DFT results

formula & symmetry & system & theory & remark & defect formation energy [eV] & experimental value \\
\hline
α-Ti & - & neutral V_Ti, 36-atom cell, from the pure elements & PET-OMat-S (machine-learned potential) & - & 2.08 & Ti (P63/mmc): vacancy formation energy 1.27 eV \\
Sc2ZnO4 & #160 & neutral V_Sc (5-fold site), 28-atom cell, from the pure elements & MACE-MPA-0 (machine-learned potential) & - & 11.39 & - \\
Sb2SSeTe & - & neutral V_Se in a sheet, 35-atom cell, from the pure elements & PBE & doubtful: it includes the strain energy of another functional's geometry & 1.65 & - \\
GaAlSb2 & R3m & neutral Al-on-Ga antisite, 28-atom cell, from the pure elements & r2SCAN & doubtful: it includes the strain energy of another functional's geometry & -0.10 & - \\
WMoS4 & P-6m2 & neutral S vacancy (next to 3 Mo), under +2.25% of biaxial strain in the (0001) plane, 24-atom cell, from the pure elements & PBE+D3(BJ) & - & 3.57 & - \\
Ga2AlP2As & P3m1 & neutral Al interstitial, 24-atom cell, from the pure elements & LDA & doubtful: it includes the strain energy of another functional's geometry & 3.31 & - \\
chalcopyrite CuAlS2 & I-42d & neutral Al-on-Cu antisite, 32-atom cell, from the pure elements & r2SCAN & doubtful: it includes the strain energy of another functional's geometry & 3.19 & - \\
GaAs & I-4m2 & neutral Ga interstitial, under -3% of biaxial strain in the (001) plane, 32-atom cell, As-rich & PBEsol & - & 3.47 & - \\
SnGe4 & #12 & neutral Sn_Ge (site 2 of 4), 30-atom cell, Ge-rich & WC & doubtful: it includes the strain energy of another functional's geometry & 0.05 & - \\
NiSi2 & #225 & neutral C_i, 24-atom cell, Ni-rich & AM05 & doubtful: it includes the strain energy of another functional's geometry & 3.92 & - \\
Y3Sc4InN8 & #47 & neutral V_N (next to 4 Sc and 2 Y), 32-atom cell, from the pure elements & SevenNet-l3i5+D3(BJ) (machine-learned potential) & - & 3.69 & - \\
GaAl2 & #15 & neutral V_Al (site 2 of 2), 36-atom cell, Ga-rich & PET-OMAD-S (machine-learned potential) & - & 0.39 & - \\
ScGa2AlO6 & #146 & neutral V_Ga (site 1 of 2), 40-atom cell, from the pure elements & MACE-MPA-0 (machine-learned potential) & - & 8.70 & - \\
Si6C5Ge & #157 & neutral V_C (site 1 of 2), 36-atom cell, from the pure elements & PBEsol & doubtful: it includes the strain energy of another functional's geometry & 3.64 & - \\
Co2ZrSi2 & #139 & neutral V_Co, 25-atom cell, from the pure elements & r2SCAN & - & 1.45 & - \\
Ru4Pb4O13 & I-4m2 & neutral Pb vacancy, 42-atom cell, from the pure elements & PBEsol & - & 2.01 & - \\